* Ho-Ru-Zn compound Ho2RuZn3 (space group R-3m, #166), (02-21) surface: r2SCAN vacuum work function 3.42 eV
* In-Pb-Bi compound In4PbBi3 (space group I4/mcm, #140), (1 1 0) surface: r²SCAN+rVV10 vacuum work function 4.17 eV
* Nb2NiSi2 (niobium nickel silicide) (space group P4/mbm, #127), (2 0 1) surface, without spin polarization: r2SCAN vacuum work function 4.55 eV
* YPd2Ge (yttrium palladium germanide) (space group Pnma, #62), (2 0 1) surface: r2SCAN vacuum work function 3.92 eV
* ScIn2 (space group Cmmm), (131) surface: r2SCAN vacuum work function 4.06 eV
* Na2N2F (space group R-3m, #166), (10-14) surface: r²SCAN+rVV10 vacuum work function 1.24 eV
* HfTiB4 (hafnium titanium boride) (space group P6/mmm, #191), (11-24) surface: r2SCAN vacuum work function 4.12 eV
* L12 Ni3Pt (space group Pm-3m, #221), (2 2 1) surface: r2SCAN vacuum work function 4.67 eV
* Ca-Ga compound CaGa (space group Cmcm, #63), (1 5 0) surface: r²SCAN+rVV10 vacuum work function 2.94 eV
* Y5AlTe4 (yttrium aluminum telluride) (space group I4/m, #87), (3 1 0) surface: r2SCAN vacuum work function 3.28 eV
* Tm-Mn-Sn compound TmMn6Sn6 (space group P6/mmm, #191), (10-11) surface: r2SCAN vacuum work function 4.36 eV
* Sc-Rh-In compound ScRh4In3 (space group I4/mmm, #139), (0 0 1) surface: r²SCAN+rVV10 vacuum work function 4.19 eV
* Mn3Co4Ga (space group I4/mmm), (100) surface: r2SCAN vacuum work function 4.50 eV
* alpha-Fe6Ga5, (0 2 1) surface: r2SCAN vacuum work function 4.46 eV
* V3Zn (space group Pm-3n), (221) surface: PBEsol vacuum work function 4.10 eV
* Ca5GeSi2 (space group I4/mcm, #140), (1 0 2) surface: r2SCAN vacuum work function 2.98 eV